Ta2TiC3 [Immm], ε_biax = -1.5% in the (010) plane
functional: PBE
electronic DOS in a window of about ±0.2 eV centered on the Fermi energy: 0.301 states/eV per atom
energy relative to the unstrained structure: 12.02 meV/atom
average of the two in-plane principal stresses (tension taken as positive): -12.23 GPa

Pt3CoGeSi3 [Pm]
functional: r2SCAN
density: 11.49 g/cm^3
mean nearest-neighbour distance: 2.363 Å
lattice parameter along the a axis: 5.463 Å
unit-cell edge length b: 3.541 Å
unit-cell edge length c: 5.986 Å
β (conventional cell): 90.41 deg

Sr3V2O8 [R-3m], +2.4% uniaxial strain along [0001]
functional: HSE06
theoretical bandgap: 5.21 eV
experiment: unstrained Sr3V2O8 (rhombohedral, R-3m): optical gap 3.85 eV (fundamental absorption boundary, optical absorption)

RuMoN2 [R-3m]
functional: PBE
bulk elastic modulus: 322 GPa